a Cu/CdTe(110) stack was studied in r²SCAN, where its interfacial energy σ equals 1.05 J/m^2. Ru on ZnSe(110) was studied in r²SCAN, where its interfacial energy σ equals 1.84 J/m^2. Within r²SCAN, Nb on InAs(110) is found to have an interfacial energy σ of 0.170 J/m^2. Within r²SCAN, a ScAs/BeTe(001) stack is found to have an interfacial energy σ of 0.512 J/m^2. Within r²SCAN, Lu on Si(001) is found to have an interfacial energy σ of -2.14 J/m^2. Within r²SCAN, a ZrGe2/GaAs(110) stack is found to have an interfacial energy σ of 0.617 J/m^2. Within r²SCAN, a La/AlP(001) stack is found to have an interfacial energy σ of -2.24 J/m^2. Within r²SCAN, a CoSi2/CdZnTe2(001) stack is found to have an interfacial energy σ of 1.34 J/m^2. Within r²SCAN, an ErSb/Cd2SeTe(110) stack is found to have an interfacial energy σ of -0.452 J/m^2. Within r²SCAN, an IrO2/GaAs(110) stack is found to have an interfacial energy σ of -2.13 J/m^2. Within r²SCAN, TaGe2 on Ge(111) is found to have an interfacial energy σ of 1.47 J/m^2. Within r²SCAN, an Ag/AlP(001) stack is found to have an interfacial energy σ of 1.20 J/m^2. Within r²SCAN, a Zr/SiGe(100) stack is found to have an interfacial energy σ of -2.12 J/m^2. a PtGe/Ge(110) stack was studied in r²SCAN, where its interfacial energy σ equals 0.667 J/m^2. Within r²SCAN, a Mo3Si/Ge(111) stack is found to have an interfacial energy σ of 1.57 J/m^2. an YGe/Ge(111) stack was studied in r²SCAN, where its interfacial energy σ equals 0.663 J/m^2. Within r²SCAN, a PdIn/Ga2AsP(110) stack is found to have an interfacial energy σ of 0.874 J/m^2. Within r²SCAN, Hf2Si on Si(001) is found to have an interfacial energy σ of 1.19 J/m^2. Cr3Si on InGaP2(001) was studied in r²SCAN, where its interfacial energy σ equals 1.63 J/m^2. Within r²SCAN, ScAs on InAlAs2(001) is found to have an interfacial energy σ of 1.22 J/m^2. a NiSi/InGaP2(110) stack was studied in r²SCAN, where its interfacial energy σ equals 1.13 J/m^2. Rh on AlGaSb2(001) was studied in r²SCAN, where its interfacial energy σ equals -1.59 J/m^2. Within r²SCAN, a Pt/AlGaSb2(110) stack is found to have an interfacial energy σ of -2.21 J/m^2. a Sr/GaP(100) stack was studied in r²SCAN, where its interfacial energy σ equals -2.08 J/m^2.